According to r2SCAN, monoclinic Cs₂Ca₂Si₃O₉ (Pc, #7) has a m_h* (5° from a) of 12 mₑ and a m_h* (∥ b) of 29 mₑ.
According to r²SCAN+rVV10, orthorhombic LiAg₅Br₂Cl₄ (Amm2, #38) has a hole eff. mass (a direction) of 0.67 mₑ, a m*_h,∥c of 1.3 mₑ and a m_h* (∥ b) of 45 mₑ.
According to r²SCAN+U+rVV10, rhombohedral RbTl₂VCl₆ (R-3, #148) has a m* of holes parallel to the (001) plane of 3.7 mₑ and a m*_h,∥c of 20 mₑ.
At the r²SCAN+U level, K3SrNi2F9 (P-3m1) shows a m* of holes parallel to the (001) plane of 42 mₑ.
At the r²SCAN+rVV10 level, C5H8N2S (Cmcm) shows a m*_h,∥c of 1.6 mₑ, a hole eff. mass (a direction) of 1.6 mₑ and a m_h* (∥ b) of 4.4 mₑ.
At the r2SCAN level, tetragonal Rb₃Cd₂Cl₂F₅ (I4/mmm, #139) shows a m* of holes parallel to the (001) plane of 2.9 mₑ and a m*_h,∥c of 19 mₑ.
According to r2SCAN, tetragonal K₂BaRuO₄ (I-4m2, #119) has a m* of holes parallel to the (001) plane of 10 mₑ and a m*_h,∥c of 4.4 mₑ.
At the r2SCAN level, hexagonal BaMnS₃ (P6₃/mmc, #194) shows a m* of holes parallel to the (001) plane of 0.61 mₑ and a m*_h,∥c of 1.2 mₑ.
According to r²SCAN+rVV10, monoclinic KAuAsS₃ (C2/m, #12) has a m_h* (∥ b) of 0.45 mₑ, an effective mass of holes in a direction inclined at 16° to [101] of 0.88 mₑ and an effective mass of holes in a direction inclined at 9° to [10−1] of 4.5 mₑ.
At the r²SCAN+rVV10 level, CsSnS3 (P-1) shows an effective mass of holes in a direction inclined at 19° to [111] of 2.2 mₑ, an effective mass of holes in a direction inclined at 12° to [01−1] of 5.1 mₑ and an effective mass of holes in a direction inclined at 11° to [1−1−1] of 14 mₑ.
According to r²SCAN+rVV10, tetragonal Cs₂SrMgAs₂ (P-4m2, #115) has a m* of holes parallel to the (001) plane of 3.0 mₑ and a m*_h,∥c of 1.9 mₑ.
At the r2SCAN level, monoclinic Ag₂P₂O₇ (C2/c, #15) shows a valence-band hole effective mass at an angle of 20° to the reciprocal axis c* of 1.8 mₑ, a m_h* (∥ b) of 3.4 mₑ and a m_h* (20° from a) of 3.8 mₑ.
At the r²SCAN+U level, SrNi2F6 (P-31m) shows a m* of holes parallel to the (001) plane of 14 mₑ and a m*_h,∥c of 24 mₑ.
According to r²SCAN+U, monoclinic TlFeCr₂O₈ (C2/m, #12) has a valence-band hole effective mass at an angle of 2° to the reciprocal axis c* of 1.7 mₑ, a m_h* (∥ b) of 5.8 mₑ and a m_h* (2° from a) of 16 mₑ.
According to r²SCAN+rVV10, monoclinic Cu₂SnTe₂ (C2/c, #15) has an effective mass of holes at 8° to the c-axis of 0.048 mₑ, a hole eff. mass (8° from bc-plane normal) of 0.31 mₑ and a m_h* (∥ b) of 0.73 mₑ.
According to r2SCAN, monoclinic CaBiO₃ (C2/m, #12) has a m_h* (∥ b) of 0.66 mₑ, an effective mass of holes at 12° to the c-axis of 0.99 mₑ and a hole eff. mass (12° from bc-plane normal) of 3.4 mₑ.